First-principles data

a freestanding ZrO$_2$ membrane with (100) faces and 2 cation layers, derived from the polar oIII polymorph (Pca2_1) (polar axis c, with 2 × (O replaced by 2 F) on each face per 26 Å² cell) was studied in r2SCAN on r2SCAN+rVV10 geometries (remark: not checked against measurements), where its surface energy (mean of both faces, relative to the crystal and free HF and H2O at 0 K) equals -1.24 J m⁻², its relative energy (references: monoclinic P21/c bulk, free HF and free H$_2$O, 0 K) equals -944.9 meV per cation, its bulk energy of the parent phase with respect to monoclinic P21/c bulk equals 50.0 meV per cation and its absolute electrostatic potential energy difference between the vacuum regions on either side of the slab equals 0.00 eV.

a vacuum-separated Hf$_{0.5}$Zr$_{0.5}$O$_2$ (100) slab containing 6 cation planes and constructed from the antipolar orthorhombic structure (space group Pbca) (indexed on a 10.0 × 5.2 × 5.1 Å cell, Hf and Zr in alternate planes, with 2 × (O replaced by NH) on each face per 27 Å² cell) was studied in PBEsol on r2SCAN+rVV10 geometries (remark: not checked against measurements), where its surface energy (mean of both faces, relative to the crystal and free NH3 and H2O at 0 K) equals 2.78 J m⁻², its relative energy (references: monoclinic P21/c bulk, free NH$_3$ and free H$_2$O, 0 K) equals 806.9 meV per cation, its bulk energy of the parent phase with respect to monoclinic P21/c bulk equals 40.9 meV per cation and its ΔE$_{rxn}$ of the bare slab with NH$_3$, evolving H$_2$O, per O exchanged for NH (negative if exothermic) equals 0.784 eV.

a vacuum-separated HfO$_2$ (001) slab containing 6 cation planes and constructed from the antipolar orthorhombic structure (space group Pbca) (indexed on a 10.0 × 5.2 × 5.0 Å cell, at -3% biaxial strain, bare) was studied in one-shot HSE06 on r2SCAN+rVV10 orbitals and geometries (remark: not checked against measurements), where its surface energy (mean of both faces, relative to the equally strained crystal) equals 1.83 J m⁻², its energy relative to the unstrained bulk monoclinic (P21/c) phase equals 627.1 meV per cation and its total energy of the uncleaved crystal at matching strain relative to that of undeformed monoclinic bulk (space group P21/c) equals 160.2 meV per cation.